Calculated properties

[a mean-field microkinetic model on optB88-vdW//rev-vdW-DF2 (worse than guessing on published processes)] thermal ALD of Al3Sc on Al/Sc-terminated Al3Sc(111) from Sc(Me-amd)Cp2, then Al(CH3CH(CH2)CH3)3, doses: 10 Pa for 2 s then 100 Pa for 10 s, with 5 s purges, Me-amd: N,N'-dimethylacetamidinate (remark: this model missed its lab check; the model has no sink for the precursor's carbon, so any that stays limits growth; no growth of Al3Sc, with solid AlN favoured; that may be false, as this functional puts deposition too far uphill; not yet steady): net areal density of Al atoms added per cycle at 100 °C = 0.11 atoms/nm², net areal density of Sc atoms added per cycle at 100 °C = 0.00 atoms/nm²